Computed values

* Mg<sub>3</sub>N<sub>2</sub> (space group No. 12), (100) surface: r2SCAN meta-GGA surface energy 1.12 J/m²
* GaAlP<sub>2</sub> (space group No. 122), (110) surface: r2SCAN meta-GGA surface energy 0.98 J/m²
* Zn<sub>2</sub>BiSb<sub>3</sub> (space group No. 76), (103) surface: r2SCAN meta-GGA (remark: may be polar) surface energy 0.44 J/m²
* CdZn2I6 (space group Pc), (12-1) surface: r2SCAN+rVV10 (remark: perhaps lowered by a distortion) surface energy 0.19 J/m²